{"formula": "Ta3AlC2", "sg": "P63/mmc", "xc": "DFT-r2SCAN", "density of states within about 0.4 eV of the Fermi level [states/eV per atom]": 0.174}
{"formula": "titanium cobalt nickel silicide (Ti4CoNi3Si4)", "sg": "Pm, no. 6", "case": "(001) in-plane biaxial strain of +2%, no out-of-plane cell relaxation", "xc": "DFT (LDA)", "density of states within about 0.4 eV of the Fermi level [states/eV per atom]": 0.629, "energy relative to the unstrained cell [meV/atom]": 13.47, "mean in-plane stress, positive in tension [GPa]": 8.174}
{"formula": "tungsten titanium oxide (WTi3O8)", "sg": "C2/m, no. 12", "xc": "SCAN", "density of states within about 0.4 eV of the Fermi level [states/eV per atom]": 0.384, "spin polarisation near the Fermi level [%]": 53.12, "largest spin moment on one atom [μB]": 1.069}
{"formula": "tin germanide (SnGe3)", "sg": "Cm, no. 8", "case": "shear strain of +4.5% between the [001] and [100] directions", "xc": "PBE+SOC", "density of states within about 0.4 eV of the Fermi level [states/eV per atom]": 0.105}
{"formula": "YB12 (yttrium dodecaboride)", "sg": "Fm-3m, no. 225", "case": "in the ZrB12 lattice", "xc": "DFT-PBE", "remark": "doubtful", "density of states within about 0.4 eV of the Fermi level [states/eV per atom]": 0.073}
{"formula": "ruthenium cobalt titanium silicide (RuCo2TiSi8)", "sg": "P4/mmm, no. 123", "case": "in the RuCo2NiSi8 lattice", "xc": "DFT (LDA)", "density of states within about 0.4 eV of the Fermi level [states/eV per atom]": 0.464}
{"formula": "InCuO", "sg": "Cmme", "xc": "DFT-r2SCAN", "remark": "doubtful: the average over energy may be far from the value at the Fermi level itself, and can even change the other way", "density of states within about 0.4 eV of the Fermi level [states/eV per atom]": 0.183}
{"formula": "VNbO4", "sg": "I41md", "case": "spins ferromagnetic", "xc": "DFT-PBEsol", "density of states within about 0.4 eV of the Fermi level [states/eV per atom]": 0.404, "spin polarisation near the Fermi level [%]": 80.78, "largest spin moment on one atom [μB]": 1.593}